Calculated properties

Crystal & System & Theory & Remark & Result \\
\hline
one W atom on free-standing monolayer 1H-WS2 with a vacancy of one W and all its six S neighbours & at the transition state for passing through & r2SCAN+rVV10 & - & out-of-plane distance from the center plane of the sheet 0.31 Å; QTAIM charge of W 0.35 e; site-projected moment of W (Hirshfeld scheme) 1.56 Bohr magnetons; total magnetic moment 0 Bohr magnetons; nearest-neighbour W-W distance 2.89 Å; energy cost of deforming the sheet 1.49 eV \\
one Al atom on free-standing monolayer 1H-MoS2 with O in place of both S atoms of one column & where it lands & r2SCAN+rVV10 & this method missed its lab check & out-of-plane distance from the center plane of the sheet 2.92 Å \\
one Ne atom on free-standing monolayer h-BN with a four-atom hole (one N and its three neighbours) whose 6 rim atoms are replaced by O & at the transition state for passing through & r2SCAN+rVV10 & - & vertical distance from the central plane of the sheet 0.00 Å; lateral distance from the defect center 0.00 Å; QTAIM charge of Ne -0.02 e; shortest distance between the guest Ne and the O atoms of the sheet 2.57 Å; in-plane dilation Δr of the opening, as the mean displacement of the closest atoms away from the guest 0.01 Å; largest shift in position of a sheet atom 0.01 Å \\
single Hf adatom on freestanding graphene with a divacancy passivated by 4 H atoms, one per edge atom & at its deepest site & r2SCAN+rVV10 & a lower state that displaces an atom of the sheet isn't counted & out-of-plane distance from the center plane of the sheet 0.85 Å; QTAIM charge of Hf 1.85 e; site-projected moment of Hf (Hirshfeld scheme) 0.00 Bohr magnetons; total magnetic moment 0 Bohr magnetons; distance of closest approach between Hf and C atoms 2.23 Å \\
one V atom on free-standing monolayer h-BN with a divacancy & where it lands & r2SCAN+rVV10 & this method missed its lab check & out-of-plane distance from the center plane of the sheet 0.88 Å \\
one V atom on free-standing graphene with a divacancy & where it lands & r2SCAN+rVV10 & this method missed its lab check & out-of-plane distance from the center plane of the sheet 0.75 Å \\
lone gallium adatom on suspended monolayer graphene with a subnanometre pore of one missing C6 ring, its 6 rim atoms replaced by nitrogen & where it lands & r2SCAN+rVV10 & this method missed its lab check & out-of-plane distance from the center plane of the sheet 0.73 Å \\
one Ni atom on free-standing monolayer 1H-TaS2 with two S vacancies, one in each face and as close as they can be & where it lands & rev-vdW-DF2 & the same calculation in r2SCAN+rVV10 missed its lab check & out-of-plane distance from the center plane of the sheet 1.19 Å \\
one Co atom on free-standing monolayer 1T-PtSe2 with two Se vacancies, one in each face and as close as they can be & where it lands & r2SCAN+rVV10 & this method missed its lab check & out-of-plane distance from the center plane of the sheet 1.13 Å \\
single W atom on free-standing graphene with a C monovacancy & where it lands & r2SCAN+rVV10 & this method missed its lab check & out-of-plane distance from the center plane of the sheet 1.41 Å \\
one S atom on free-standing pristine hexagonal bilayer SiO2 & where it lands & r2SCAN+rVV10 & - & vertical distance from the central plane of the sheet 4.40 Å; QTAIM charge of S 0.01 e; magnetic moment in the PAW sphere of S 1.13 μB; shortest distance between the guest S and the O atoms of the sheet 3.22 Å; shortest distance between the guest S and the Si atoms of the sheet 3.91 Å; largest shift in position of a sheet atom 0.04 Å \\
single K adatom on free-standing pristine graphene & where it lands & r2SCAN+rVV10 & this method missed its lab check & out-of-plane distance from the center plane of the sheet 2.57 Å \\
single Ru atom on free-standing graphene with a double vacancy in its 555-777 reconstruction & where it lands & r2SCAN+rVV10 & this method missed its lab check & out-of-plane distance from the center plane of the sheet 1.71 Å \\
Sn/1H-MoSe2 free-standing monolayer with a four-Se vacancy cluster made of two adjacent empty columns (one Sn atom) & where it lands & r2SCAN+rVV10 & this method missed its lab check & out-of-plane distance from the center plane of the sheet 2.33 Å \\
Ga (single atom) / free-standing pristine 1L 1H-WSe2 & at the transition state for passing through & r2SCAN+rVV10 & - & out-of-plane distance from the center plane of the sheet 0.81 Å; QTAIM charge of Ga 0.57 e; site-projected moment of Ga (Hirshfeld scheme) 0.07 Bohr magnetons; total magnetic moment 1 Bohr magnetons; distance of closest approach between Ga and Se atoms 2.27 Å; distance of closest approach between Ga and W atoms 2.45 Å \\
Ti/1H-MoSe2 free-standing monolayer with a four-Se vacancy cluster made of two adjacent empty columns (one Ti atom) & where it lands & r2SCAN+rVV10 & this method missed its lab check & out-of-plane distance from the center plane of the sheet 1.68 Å \\
one Sn atom on free-standing monolayer 1H-MoTe2 with two Te vacancies, one in each face and as close as they can be & where it lands & r2SCAN+rVV10 & this method missed its lab check & out-of-plane distance from the center plane of the sheet 2.38 Å \\
Mn single atom + V_S(top) + V_S(bottom), nearest pair, in free-standing 1T-SnS2 monolayer & where it lands & r2SCAN+rVV10 & this method missed its lab check & out-of-plane distance from the center plane of the sheet 0.98 Å \\
one Sn atom on free-standing graphene with a Stone-Wales defect & where it lands & r2SCAN+rVV10 & this method missed its lab check & out-of-plane distance from the center plane of the sheet 2.36 Å \\
single Pt atom on free-standing graphene with a C monovacancy & where it lands & r2SCAN+rVV10 & this method missed its lab check & out-of-plane distance from the center plane of the sheet 1.30 Å \\
single Ag atom on freestanding monolayer 1H-WS2 with a V_W defect & at the transition state for passing through & r2SCAN+rVV10 & - & out-of-plane distance from the center plane of the sheet 0.00 Å; QTAIM charge of Ag 0.44 e; site-projected moment of Ag (Hirshfeld scheme) 0.06 Bohr magnetons; total magnetic moment 1 Bohr magnetons; distance of closest approach between Ag and S atoms 2.56 Å; distance of closest approach between Ag and W atoms 3.08 Å \\
Ni adatom on a free-standing graphene sheet with a C monovacancy edged by 3 N dopants, one on each rim site & where it lands & r2SCAN+rVV10 & this method missed its lab check & out-of-plane distance from the center plane of the sheet 1.08 Å \\
single Zn atom on freestanding 1H-phase MoS2 monolayer with two S vacancies on opposite faces at nearest sites & at the transition state for passing through & r2SCAN+rVV10 & - & out-of-plane distance from the center plane of the sheet 0.00 Å; QTAIM charge of Zn 0.03 e; site-projected moment of Zn (Hirshfeld scheme) 0.02 Bohr magnetons; total magnetic moment 0 Bohr magnetons; distance of closest approach between Zn and Mo atoms 2.38 Å; energy cost of deforming the sheet 4.60 eV \\
one Mg atom on a freestanding ML h-BN membrane with a double-vacancy (DV) defect & at the transition state for passing through & r2SCAN+rVV10 & - & out-of-plane distance from the center plane of the sheet 0.00 Å; QTAIM charge of Mg 1.66 e; site-projected moment of Mg (Hirshfeld scheme) 0.00 Bohr magnetons; total magnetic moment 0 Bohr magnetons; distance of closest approach between Mg and N atoms 1.87 Å; distance of closest approach between Mg and B atoms 2.30 Å \\
Y single atom + V_S(top) + V_S(bottom), nearest pair, in free-standing 1T-SnS2 monolayer & where it lands & r2SCAN+rVV10 & this method missed its lab check & out-of-plane distance from the center plane of the sheet 1.81 Å \\
single Mg atom on freestanding 1H-phase NbS2 monolayer with two S vacancies on opposite faces at nearest sites & at the transition state for passing through & rev-vdW-DF2 & - & out-of-plane distance from the center plane of the sheet 0.70 Å; QTAIM charge of Mg 1.37 e; site-projected moment of Mg (Hirshfeld scheme) 0.00 Bohr magnetons; total magnetic moment 0 Bohr magnetons; distance of closest approach between Mg and S atoms 2.47 Å; distance of closest approach between Mg and Nb atoms 2.99 Å \\
K (single atom) / free-standing pristine 1L 1H-WSe2 & at the transition state for passing through & r2SCAN+rVV10 & - & out-of-plane distance from the center plane of the sheet 0.23 Å; QTAIM charge of K 0.58 e; site-projected moment of K (Hirshfeld scheme) 0.04 Bohr magnetons; total magnetic moment 1 Bohr magnetons; distance of closest approach between K and W atoms 2.35 Å; distance of closest approach between K and Se atoms 2.62 Å \\
single Cu adatom on suspended graphene containing a triple vacancy & where it lands & r2SCAN+rVV10 & this method missed its lab check & out-of-plane distance from the center plane of the sheet 0.00 Å \\
Li adatom on free-standing single-layer hexagonal BN with a four-atom vacancy (one N plus its three nearest neighbours) whose 6 rim atoms are singly H-terminated & at the transition state for passing through & r2SCAN+rVV10 & - & out-of-plane distance from the center plane of the sheet 0.01 Å; QTAIM charge of Li 0.52 e; site-projected moment of Li (Hirshfeld scheme) 0.33 Bohr magnetons; total magnetic moment 1 Bohr magnetons; distance of closest approach between Li and N atoms 2.00 Å; energy cost of deforming the sheet 0.66 eV \\
one Ca atom on a perfect, vacancy-free 1T-HfSe2 ML sheet (freestanding) & at the transition state for passing through & r2SCAN+rVV10 & - & out-of-plane distance from the center plane of the sheet 0.00 Å; QTAIM charge of Ca 1.34 e; distance of closest approach between Ca and Se atoms 2.80 Å; distance of closest approach between Ca and Hf atoms 2.85 Å; energy cost of deforming the sheet 4.22 eV \\
single Ir atom on a freestanding h-BN sheet, one layer thick, with one B atom removed & at the transition state for passing through & r2SCAN+rVV10 & - & out-of-plane distance from the center plane of the sheet 0.30 Å; QTAIM charge of Ir 0.90 e; site-projected moment of Ir (Hirshfeld scheme) 0.00 Bohr magnetons; total magnetic moment 0 Bohr magnetons; distance of closest approach between Ir and N atoms 1.84 Å; energy cost of deforming the sheet 1.07 eV \\
Na/1H-MoSe2 free-standing monolayer with a four-Se vacancy cluster made of two adjacent empty columns (one Na atom) & where it lands & r2SCAN+rVV10 & this method missed its lab check & out-of-plane distance from the center plane of the sheet 3.03 Å \\